Relaxed structures from a DFT study of interstitial O near the interface of monoclinic HfO2(001) on amorphous SiO2

They can include metastable forms and reference structures, such as a clean host or a free molecule. Learned potentials proposed many of the starting structures, and made any amorphous part.

A periodic cell (Hf50O179Si39, charge -1, net moment 1 μB), relaxed in r2SCAN:
268
Lattice="11.4649 0 0 0.1224 11.5557 0 0 0 26.6217" pbc="T T T"
O 10.485 1.844 0.127
O 0.518 4.083 0.068
O 2.882 8.641 0.116
O 7.924 8.812 0.103
O 3.433 11.318 0.085
O 1.168 6.736 0.205
O 6.175 4.154 0.313
O 2.771 2.292 0.524
O 9.612 5.313 0.49
O 0.582 9.311 0.528
O 7.441 0.236 0.65
Hf 5.667 11.39 0.7
O 5.45 6.991 0.77
Hf 3.538 6.769 0.963
Hf 9.989 9.008 0.98
Hf 0.777 2.226 1.236
Hf 7.777 4.475 1.258
Hf 9.122 0.769 1.419
Hf 4.738 3.187 1.398
Hf 0.127 5.58 1.583
Hf 2.408 10.096 1.564
Hf 6.822 7.97 1.681
O 1.186 0.305 1.781
O 8.314 2.67 1.821
O 3.611 4.884 1.75
O 5.851 9.706 1.888
O 10.624 7.343 1.999
O 5.478 1.438 2.375
O 10.136 10.673 2.416
O 7.751 6.152 2.473
O 0.914 3.766 2.554
O 3.294 8.342 2.579
O 8.614 8.658 2.721
O 10.816 1.735 2.753
O 6.298 4.006 2.832
O 1.68 6.262 2.813
O 3.873 10.962 2.767
O 3.554 2.847 3.241
O 10.319 5.099 3.219
O 8.152 0.547 3.303
O 1.26 9.729 3.288
O 5.9 7.569 3.508
Hf 7.149 2.282 3.7
Hf 2.621 4.607 3.704
Hf 9.494 6.959 3.716
Hf 0.339 11.549 3.669
Hf 4.843 9.336 3.752
Hf 3.983 1.043 4.037
Hf 1.782 7.917 4.138
Hf 8.678 10.285 4.109
Hf 10.866 3.342 4.166
Hf 6.325 5.673 4.183
O 1.946 0.779 4.406
O 6.662 10.024 4.449
O 8.864 3.029 4.508
O 4.327 5.381 4.471
O 11.234 7.537 4.559
O 5.876 1.297 5.039
O 1.322 3.619 5.11
O 8.234 5.911 5.123
O 10.562 10.533 5.056
O 3.66 8.23 5.162
O 11.16 1.454 5.344
O 4.378 10.71 5.341
O 6.611 3.763 5.389
O 2.071 6.06 5.416
O 8.958 8.369 5.37
O 3.606 2.019 5.915
O 1.372 8.942 5.928
O 8.293 11.268 5.94
O 10.509 4.367 5.967
O 5.967 6.558 6.063
Hf 1.602 1.716 6.298
Hf 10.86 8.593 6.35
Hf 6.288 10.938 6.3
Hf 8.488 4.034 6.36
Hf 3.936 6.331 6.386
Hf 9.92 0.392 6.725
Hf 5.332 2.728 6.727
Hf 3.119 9.629 6.749
Hf 0.789 5.037 6.805
Hf 7.716 7.319 6.799
O 2.143 11.417 7.029
O 8.98 2.212 7.123
O 4.371 4.505 7.135
O 6.717 9.09 7.08
O 11.335 6.832 7.238
O 10.898 10.244 7.649
O 6.226 1.021 7.652
O 1.672 3.323 7.725
O 8.596 5.622 7.781
O 4.019 7.926 7.763
O 4.793 10.493 7.918
O 0.116 1.266 7.956
O 7.028 3.602 7.994
O 2.46 5.888 8.048
O 9.365 8.164 8.023
O 8.857 0.063 8.53
O 2.031 9.276 8.514
O 4.304 2.413 8.55
O 11.177 4.681 8.635
O 6.691 7.01 8.687
Hf 7.933 1.852 8.91
Hf 5.68 8.778 8.938
Hf 1.109 11.093 8.887
Hf 3.34 4.184 8.994
Hf 10.248 6.491 9.084
Hf 4.719 0.568 9.283
Hf 0.189 2.869 9.4
Hf 9.41 9.798 9.364
Hf 7.117 5.179 9.457
Hf 2.511 7.526 9.467
O 2.722 0.243 9.651
O 7.411 9.521 9.693
O 9.662 2.424 9.86
O 5.107 4.871 9.852
O 0.55 7.063 9.93
O 6.615 0.809 10.232
O 11.295 10.101 10.206
O 2.063 3.143 10.329
O 8.992 5.363 10.425
O 4.451 7.706 10.383
O 7.361 3.266 10.53
O 5.152 10.202 10.487
O 0.485 0.966 10.556
O 2.843 5.575 10.661
O 9.713 7.904 10.706
O 4.34 1.558 11.073
O 2.13 8.785 11.111
O 8.999 10.903 11.135
O 11.291 3.822 11.284
O 6.728 6.066 11.503
Hf 2.341 1.181 11.552
Hf 9.245 3.584 11.611
Hf 7.076 10.422 11.584
Hf 4.72 5.87 11.66
Hf 0.143 8.207 11.728
Hf 6.154 2.152 11.79
Hf 10.785 11.49 11.84
Hf 3.889 9.421 11.889
Hf 1.611 4.535 12.094
O 7.535 8.713 12.328
O 3.009 11.081 12.314
Hf 8.419 6.98 12.365
O 5.025 3.806 12.461
O 1.482 6.875 12.645
O 11.032 9.789 12.72
O 7.245 0.614 12.827
O 9.662 1.614 12.769
O 2.611 2.831 12.899
O 7.636 3.018 13.036
O 4.057 7.668 12.988
O 9.38 4.878 13.119
O 5.445 10.441 13.05
O 0.698 0.636 13.163
O 10.481 7.025 13.15
O 3.306 5.373 13.284
O 4.884 1.524 13.595
Si 8.272 1.643 13.63
Si 4.09 3.034 13.599
Si 2.765 6.873 13.633
O 0.494 4.743 13.679
Si 10.608 5.557 13.953
Si 5.238 11.523 14.248
O 8.011 6.873 14.309
O 1.643 9.848 14.286
Si 0.844 11.291 14.501
O 4.076 3.533 15.059
O 2.399 7.454 15.099
O 10.807 10.976 15.091
O 3.962 11.114 15.105
O 8.228 1.571 15.235
O 6.462 11.469 15.285
O 9.013 8.985 15.489
O 10.452 5.445 15.557
Si 1.681 8.835 15.566
O 1.527 0.462 15.721
Si 8.142 7.61 15.725
O 0.133 8.614 15.958
Si 10.366 9.687 15.999
Si 6.911 1.157 16.173
O 5.761 2.229 16.297
O 6.678 7.917 16.314
Si 2.932 11.219 16.334
Si 4.871 3.732 16.506
O 4.371 5.395 16.524
O 2.473 9.686 16.711
O 6.35 4.347 16.918
O 8.843 6.783 16.952
Si 10.136 5.837 17.095
O 10.157 10.175 17.511
O 3.431 0.448 17.579
O 7.353 0.639 17.64
O 3.72 3.148 17.567
O 11.358 6.688 17.729
O 4.498 7.827 17.675
Si 4.019 6.259 17.805
Si 6.054 8.288 17.751
O 2.435 6.189 18.049
O 6.408 9.838 17.952
O 9.97 4.593 18.162
Si 3.193 1.873 18.353
O 1.599 1.913 18.685
Si 7.107 11.056 18.739
Si 1.058 6.413 18.806
O 4.797 5.652 19.11
O 6.646 7.537 19.079
Si 10.105 10.6 19.054
O 10.898 0.362 19.239
O 8.537 10.748 19.465
Si 10.659 4.326 19.636
O 4.025 1.795 19.731
O 0.599 5.133 19.686
Si 0.457 1.503 19.757
O 1.249 7.684 19.758
O 5.982 11.42 19.84
Si 6.026 6.301 19.914
O 10.973 2.787 19.978
O 10.76 9.452 19.992
O 7.233 5.288 20.253
O 1.86 10.097 20.488
Si 0.717 8.942 20.562
Si 4.853 0.802 20.673
O 9.714 4.844 20.85
O 1.211 1.001 21.131
O 5.383 6.729 21.366
Si 8.247 4.99 21.473
O 3.831 11.552 21.543
O 5.88 1.662 21.569
Si 2.226 11.257 21.568
O 5.176 4.127 22.017
O 0.532 8.525 22.119
O 7.734 3.598 22.184
Si 6.248 2.973 22.401
Si 4.999 5.664 22.513
O 8.23 6.228 22.558
O 1.725 10.673 23.032
O 3.524 5.803 23.108
Si 0.769 9.396 23.448
O 5.983 5.856 23.791
O 6.079 2.465 23.944
Si 7.382 6.622 23.898
O 10.803 9.858 24.02
O 7.099 8.179 24.22
O 10.08 0.728 24.363
O 11.208 2.999 24.432
O 1.736 4.622 24.395
O 8.273 10.408 24.517
O 3.528 1.446 24.601
Si 3.234 5.165 24.574
O 1.369 8.451 24.616
O 10.756 5.532 24.753
Si 9.79 10.786 24.835
Si 4.818 2.429 24.925
O 4.171 3.899 24.981
Si 0.338 4.36 25.076
Si 11.07 1.626 25.222
O 8.174 6.034 25.19
Si 7.258 9.399 25.291
O 1.111 1.077 25.671
O 3.442 6.233 25.712
Si 9.683 6.228 25.737
O 5.931 10.189 25.726
Si 2.747 1.095 25.98
O 10.136 7.736 25.996
Si 1.384 8.224 26.206
O 5.216 1.818 26.396
O 9.954 10.779 26.456

A periodic cell (Hf50O179Si39, charge +1, net moment 1 μB), relaxed in r2SCAN:
268
Lattice="11.4649 0 0 0.1224 11.5557 0 0 0 26.6217" pbc="T T T"
O 0.567 4.082 0.043
O 10.507 1.847 0.095
O 2.902 8.647 0.094
O 7.954 8.843 0.113
O 3.462 11.321 0.088
O 1.208 6.729 0.216
O 6.136 4.16 0.291
O 2.796 2.295 0.505
O 9.666 5.279 0.547
O 0.601 9.305 0.517
O 7.463 0.255 0.613
Hf 5.693 11.4 0.652
O 5.485 6.999 0.753
Hf 3.571 6.775 0.924
Hf 10.007 9.014 0.971
Hf 0.793 2.233 1.21
Hf 7.75 4.498 1.22
Hf 9.136 0.791 1.39
Hf 4.719 3.187 1.368
Hf 2.416 10.098 1.55
Hf 0.145 5.58 1.577
O 3.602 4.9 1.745
Hf 6.832 8 1.672
O 1.197 0.311 1.776
O 8.305 2.693 1.795
O 5.845 9.73 1.878
O 10.643 7.355 2.006
O 5.472 1.448 2.354
O 10.138 10.693 2.405
O 0.916 3.771 2.539
O 7.757 6.166 2.458
O 3.292 8.347 2.57
O 10.818 1.75 2.733
O 8.622 8.673 2.719
O 6.297 4.029 2.812
O 1.666 6.272 2.842
O 3.852 10.964 2.79
O 3.544 2.853 3.23
O 10.339 5.119 3.242
O 8.148 0.562 3.279
O 1.256 9.737 3.288
O 5.9 7.585 3.498
Hf 0.212 0 3.646
Hf 7.141 2.294 3.663
Hf 2.62 4.618 3.689
Hf 9.499 6.968 3.7
Hf 4.834 9.346 3.741
Hf 3.973 1.054 4.018
Hf 10.857 3.351 4.142
Hf 1.773 7.929 4.13
Hf 8.67 10.305 4.086
Hf 6.322 5.689 4.156
O 1.935 0.792 4.407
O 6.653 10.043 4.446
O 8.851 3.04 4.5
O 4.321 5.401 4.465
O 11.226 7.565 4.572
O 5.864 1.312 5.029
O 1.305 3.63 5.1
O 8.221 5.925 5.117
O 10.551 10.543 5.055
O 3.647 8.245 5.163
O 11.144 1.464 5.335
O 6.593 3.78 5.377
O 2.06 6.069 5.425
O 8.939 8.384 5.368
O 4.366 10.714 5.358
O 3.593 2.031 5.912
O 8.28 11.296 5.929
O 10.493 4.376 5.967
O 1.368 8.945 5.966
O 5.957 6.578 6.056
Hf 1.589 1.732 6.272
Hf 8.473 4.057 6.333
Hf 10.841 8.62 6.336
Hf 6.279 10.96 6.283
Hf 3.931 6.353 6.36
Hf 9.901 0.419 6.7
Hf 5.322 2.743 6.697
Hf 3.112 9.651 6.746
Hf 0.764 5.056 6.774
Hf 7.698 7.344 6.774
O 2.111 11.426 7.039
O 8.968 2.241 7.132
O 4.346 4.519 7.124
O 6.691 9.111 7.086
O 11.307 6.849 7.24
O 6.21 1.045 7.655
O 1.645 3.352 7.709
O 10.881 10.277 7.66
O 8.568 5.65 7.781
O 3.991 7.944 7.769
O 4.774 10.519 7.937
O 0.09 1.298 7.951
O 7.005 3.628 7.99
O 2.435 5.911 8.045
O 9.343 8.201 8.017
O 8.832 0.097 8.519
O 4.285 2.429 8.542
O 11.151 4.707 8.648
O 2.039 9.309 8.603
O 6.66 7.038 8.696
Hf 7.908 1.879 8.896
Hf 3.312 4.184 8.947
Hf 5.66 8.803 8.927
Hf 1.071 11.12 8.872
Hf 10.222 6.52 9.058
Hf 4.7 0.597 9.271
Hf 9.376 9.839 9.337
Hf 0.143 2.885 9.366
Hf 7.091 5.202 9.425
Hf 2.472 7.503 9.424
O 2.695 0.277 9.64
O 7.383 9.577 9.687
O 5.065 4.901 9.845
O 9.626 2.443 9.893
O 0.5 7.122 9.937
O 11.266 10.107 10.233
O 6.581 0.849 10.252
O 2.024 3.139 10.293
O 8.954 5.402 10.436
O 4.384 7.738 10.405
O 0.448 0.982 10.544
O 7.319 3.305 10.533
O 5.14 10.227 10.511
O 2.778 5.583 10.642
O 9.63 7.958 10.692
O 4.306 1.591 11.083
O 8.96 10.983 11.116
O 2.08 8.759 11.205
O 11.263 3.816 11.306
Hf 2.307 1.174 11.513
O 6.684 6.095 11.503
Hf 9.207 3.644 11.613
Hf 4.693 5.907 11.621
Hf 7.066 10.493 11.571
Hf 11.459 8.349 11.696
Hf 10.596 0.042 11.848
Hf 6.118 2.211 11.785
Hf 3.952 9.448 11.938
Hf 1.586 4.512 11.989
Hf 8.358 7.034 12.329
O 7.467 8.76 12.315
O 2.966 11.054 12.271
O 4.954 3.845 12.494
O 1.515 7.197 12.593
O 10.912 9.897 12.742
O 9.611 1.673 12.839
O 7.186 0.692 12.884
O 2.508 2.852 12.856
O 7.583 3.104 13.047
O 4.11 7.693 13.032
O 9.427 4.914 13.132
O 10.421 7.144 13.14
O 5.448 10.51 13.084
O 0.671 0.646 13.169
O 3.219 5.433 13.223
O 4.748 1.572 13.607
Si 3.972 3.058 13.555
O 0.582 5.086 13.587
Si 2.777 6.941 13.619
Si 8.208 1.738 13.675
Si 10.602 5.689 13.947
Si 5.018 0.039 14.258
O 7.959 6.88 14.274
O 1.578 9.825 14.271
Si 0.792 11.274 14.494
O 3.829 3.511 15.049
O 3.892 11.001 15.046
O 2.386 7.438 15.095
O 10.769 10.965 15.119
O 8.136 1.725 15.295
O 6.104 0.264 15.409
Si 1.62 8.804 15.544
O 8.966 8.958 15.546
O 10.488 5.505 15.557
O 1.507 0.432 15.709
Si 8.076 7.588 15.705
O 11.541 8.558 15.91
Si 10.336 9.662 16.012
Si 6.826 1.424 16.267
O 6.606 7.919 16.269
Si 2.891 11.146 16.301
O 5.927 2.783 16.445
Si 4.526 3.63 16.498
O 4.596 5.236 16.71
O 2.409 9.634 16.704
O 8.693 6.656 16.904
Si 10.064 5.836 17.102
O 3.481 0.365 17.51
O 3.461 3.014 17.529
O 10.2 10.155 17.523
O 4.454 7.742 17.615
O 7.138 0.789 17.717
O 2.254 6.278 17.685
Si 5.982 8.303 17.701
Si 3.858 6.242 17.752
O 11.17 6.793 17.79
O 6.274 9.88 17.85
O 9.951 4.596 18.187
Si 3.091 1.694 18.372
O 1.52 1.605 18.68
Si 0.999 6.47 18.692
Si 6.987 11.057 18.706
O 6.591 7.604 19.038
Si 10.032 10.524 19.074
O 5.491 5.127 19.215
O 4.094 5.602 19.262
O 8.432 10.664 19.347
O 10.729 0.32 19.381
O 0.68 5.127 19.536
Si 10.734 4.325 19.63
O 4.006 1.739 19.682
O 1.3 7.7 19.67
Si 0.377 1.402 19.813
O 11.029 2.778 19.91
O 5.909 11.337 19.872
Si 6.307 6.342 19.989
O 10.712 9.367 19.987
O 7.682 5.615 20.328
Si 0.707 8.911 20.534
O 1.809 10.11 20.471
Si 4.824 0.783 20.689
O 9.946 4.797 20.975
O 1.143 0.975 21.197
O 5.495 6.734 21.34
O 5.883 1.684 21.502
O 3.663 0.016 21.56
Si 8.479 5.013 21.594
Si 2.187 11.235 21.594
O 5.23 4.149 21.959
O 7.778 3.613 22.103
O 0.552 8.466 22.085
Si 6.287 2.987 22.347
Si 5.062 5.671 22.486
O 8.436 6.148 22.775
O 1.721 10.61 23.041
O 3.587 5.839 23.066
Si 0.76 9.329 23.432
O 6.053 5.826 23.761
O 6.097 2.476 23.887
Si 7.442 6.573 24.002
O 10.793 9.803 23.99
O 10.139 0.702 24.329
O 1.728 4.718 24.343
O 7.163 8.14 24.259
O 11.281 2.982 24.401
Si 3.251 5.189 24.521
O 8.292 10.412 24.501
O 3.549 1.429 24.574
O 1.359 8.392 24.605
O 10.71 5.484 24.766
Si 9.818 10.77 24.811
Si 4.832 2.432 24.875
O 4.159 3.89 24.898
Si 0.362 4.362 25.053
Si 11.112 1.613 25.195
Si 7.294 9.398 25.287
O 8.13 5.992 25.365
O 1.142 1.062 25.672
O 3.491 6.23 25.681
O 5.954 10.177 25.704
Si 9.691 6.19 25.794
Si 2.78 1.091 25.963
O 10.143 7.703 26.017
Si 1.402 8.213 26.2
O 5.23 1.826 26.352
O 9.983 10.774 26.433

A periodic cell (Hf50O179Si39, charge -2), relaxed in r2SCAN:
268
Lattice="11.4649 0 0 0.1224 11.5557 0 0 0 26.6217" pbc="T T T"
O 10.484 1.893 0.109
O 0.54 4.132 0.056
O 2.868 8.692 0.107
O 7.935 8.876 0.116
O 3.442 11.362 0.09
O 1.155 6.786 0.205
O 6.149 4.205 0.287
O 2.761 2.339 0.513
O 9.657 5.346 0.544
O 0.577 9.368 0.524
O 7.444 0.308 0.612
Hf 5.673 11.449 0.686
O 5.436 7.059 0.793
Hf 3.521 6.83 0.99
Hf 9.987 9.071 0.995
Hf 0.769 2.286 1.237
Hf 7.748 4.55 1.236
Hf 9.113 0.841 1.411
Hf 4.723 3.241 1.385
Hf 0.131 5.637 1.599
Hf 2.399 10.151 1.568
O 3.598 4.936 1.739
Hf 6.814 8.042 1.694
O 1.185 0.37 1.78
O 8.309 2.749 1.798
O 5.852 9.788 1.89
O 10.631 7.413 2.009
O 5.468 1.494 2.349
O 10.125 10.745 2.404
O 0.909 3.829 2.546
O 7.746 6.221 2.46
O 3.29 8.416 2.58
O 10.808 1.802 2.75
O 8.611 8.728 2.73
O 6.29 4.079 2.807
O 1.696 6.338 2.805
O 3.854 11.022 2.779
O 3.547 2.913 3.226
O 10.336 5.182 3.245
O 8.137 0.621 3.279
O 1.239 9.796 3.278
O 5.903 7.656 3.514
Hf 0.21 0.066 3.677
Hf 7.146 2.363 3.689
Hf 2.622 4.679 3.708
Hf 9.498 7.038 3.733
Hf 4.839 9.419 3.767
Hf 3.971 1.114 4.033
Hf 8.67 10.367 4.117
Hf 10.862 3.414 4.176
Hf 6.323 5.75 4.184
Hf 1.773 7.995 4.151
O 1.933 0.84 4.408
O 4.322 5.478 4.444
O 8.857 3.093 4.506
O 6.656 10.108 4.452
O 11.23 7.621 4.574
O 5.867 1.388 5.019
O 1.314 3.705 5.092
O 8.23 6 5.117
O 10.553 10.62 5.059
O 3.65 8.323 5.163
O 11.156 1.537 5.358
O 6.607 3.856 5.359
O 2.064 6.149 5.402
O 8.957 8.464 5.377
O 4.378 10.796 5.355
O 3.59 2.104 5.876
O 1.365 9.044 5.926
O 8.283 11.375 5.926
O 10.497 4.448 5.962
O 5.96 6.648 6.054
Hf 1.596 1.797 6.309
Hf 6.283 11.028 6.313
Hf 8.476 4.114 6.363
Hf 3.925 6.432 6.385
Hf 10.85 8.693 6.374
Hf 5.315 2.817 6.701
Hf 9.901 0.485 6.757
Hf 0.775 5.128 6.801
Hf 7.701 7.42 6.811
Hf 3.108 9.721 6.773
O 8.981 2.31 7.149
O 4.336 4.588 7.072
O 6.724 9.203 7.09
O 2.159 11.523 7.068
O 11.329 6.929 7.243
O 6.209 1.114 7.639
O 1.641 3.413 7.684
O 10.885 10.34 7.668
O 8.581 5.711 7.771
O 4.007 8.022 7.762
O 4.786 10.574 7.948
O 0.104 1.338 7.983
O 7.002 3.687 7.958
O 2.445 5.987 8.022
O 9.357 8.261 8.04
O 8.814 0.147 8.533
O 4.252 2.495 8.468
O 1.998 9.366 8.514
O 11.158 4.771 8.622
O 6.691 7.136 8.663
Hf 7.878 1.949 8.943
Hf 1.107 11.189 8.94
Hf 3.329 4.285 8.96
Hf 5.685 8.899 8.975
Hf 10.247 6.589 9.096
Hf 4.702 0.685 9.288
Hf 0.143 2.951 9.4
Hf 7.121 5.28 9.43
Hf 9.392 9.906 9.41
Hf 2.508 7.634 9.481
O 2.716 0.274 9.718
O 5.097 5.043 9.729
O 7.399 9.614 9.743
O 9.621 2.461 9.892
O 0.55 7.145 9.95
O 6.563 0.926 10.247
O 11.289 10.203 10.244
O 2.001 3.293 10.255
O 8.999 5.459 10.41
O 4.442 7.869 10.365
O 7.325 3.411 10.498
O 0.499 1.08 10.623
O 2.851 5.705 10.603
O 5.158 10.327 10.592
O 9.731 8.002 10.716
O 4.258 1.798 10.922
O 2.134 8.898 11.14
O 8.995 11.009 11.164
O 11.218 3.904 11.255
O 6.747 6.251 11.413
Hf 2.39 1.298 11.614
Hf 9.163 3.658 11.6
Hf 4.742 6.03 11.567
Hf 7.062 10.523 11.669
Hf 0.151 8.317 11.751
Hf 10.658 0.049 11.911
Hf 6.018 2.278 11.87
Hf 1.513 4.676 11.972
Hf 3.898 9.53 11.992
O 5.075 4.156 12.319
Hf 8.441 7.074 12.357
O 7.639 8.828 12.374
O 3.134 11.229 12.416
O 1.492 6.906 12.587
O 7.135 0.692 12.833
O 2.524 3.07 12.784
O 11.012 9.88 12.769
O 9.62 1.624 12.868
O 7.639 3.087 13.001
O 4.04 7.661 12.975
O 9.345 4.979 13.086
O 10.498 7.098 13.149
O 0.798 0.598 13.2
O 3.28 5.351 13.223
O 5.5 10.27 13.258
O 4.764 2.035 13.354
Si 4.014 3.473 13.465
O 0.473 4.815 13.638
Si 2.758 6.842 13.588
Si 8.173 1.684 13.651
Si 10.589 5.611 13.928
O 1.761 9.579 14.179
O 8.033 6.935 14.321
Si 1.14 11.132 14.435
Si 5.579 10.788 14.831
O 4.036 3.815 15.017
O 2.39 7.22 15.11
O 7.986 1.582 15.224
O 11.175 10.929 15.227
O 5.087 0.736 15.402
O 9.082 9.069 15.405
O 2.141 0.14 15.472
O 10.409 5.416 15.529
Si 1.625 8.594 15.506
O 7.05 10.891 15.457
O 4.38 9.939 15.579
Si 8.226 7.712 15.707
O 11.518 8.391 15.746
Si 10.478 9.639 15.945
Si 6.606 1.059 16.086
Si 4.669 3.41 16.445
O 6.777 7.963 16.363
Si 3.183 10.689 16.386
O 6.082 2.672 16.469
O 2.232 9.398 16.771
O 8.985 6.923 16.946
O 4.807 4.901 17.095
Si 10.205 5.879 17.06
O 3.461 2.628 17.222
O 10.313 10.023 17.494
O 0.086 6.589 17.625
O 4.558 7.523 17.607
O 6.924 0.659 17.674
O 3.561 11.513 17.716
Si 6.023 8.217 17.75
Si 4.146 6.005 18.031
O 6.074 9.783 18.044
O 2.548 5.909 18.139
Si 3.074 1.457 18.23
O 9.947 4.693 18.184
O 1.484 1.507 18.565
Si 6.911 10.997 18.704
Si 1.149 6.324 18.8
Si 10.012 10.454 19.001
O 6.666 7.539 19.103
O 8.409 10.57 19.237
O 10.67 0.277 19.327
O 4.785 5.719 19.496
O 3.95 1.674 19.574
Si 10.651 4.313 19.621
Si 0.334 1.367 19.695
O 0.584 5.124 19.727
O 1.301 7.649 19.7
O 10.984 2.753 19.803
O 10.682 9.325 19.976
O 5.976 11.351 19.993
Si 6.107 6.408 20.097
O 7.319 5.379 20.346
O 1.769 10.081 20.447
Si 0.678 8.874 20.516
Si 4.766 0.784 20.637
O 9.745 4.737 20.908
O 1.088 0.97 21.105
O 3.602 0.018 21.518
O 5.691 1.779 21.504
Si 2.13 11.242 21.531
Si 8.294 4.947 21.553
O 5.579 6.894 21.573
O 5.208 4.263 22.045
O 0.518 8.47 22.087
O 7.712 3.54 22.168
Si 6.185 3.015 22.375
Si 5.057 5.772 22.618
O 8.291 6.128 22.703
O 1.659 10.65 22.995
O 3.557 5.926 23.141
Si 0.718 9.367 23.412
O 6.026 2.481 23.907
O 6 5.866 23.933
Si 7.412 6.611 24.001
O 10.748 9.845 23.966
O 7.165 8.188 24.248
O 10.112 0.747 24.338
O 11.246 3.026 24.423
O 1.706 4.739 24.355
O 8.26 10.464 24.51
O 3.497 1.476 24.592
Si 3.216 5.238 24.578
O 1.33 8.467 24.609
O 10.712 5.546 24.766
Si 9.79 10.811 24.813
Si 4.778 2.469 24.905
O 4.124 3.936 24.937
Si 0.338 4.404 25.07
Si 11.083 1.653 25.213
O 8.157 6.052 25.335
Si 7.271 9.438 25.297
O 1.108 1.087 25.671
O 3.437 6.267 25.743
O 5.933 10.214 25.721
Si 9.698 6.261 25.796
Si 2.739 1.129 25.986
O 10.139 7.776 26.011
Si 1.368 8.273 26.206
O 5.194 1.871 26.372
O 9.962 10.816 26.43
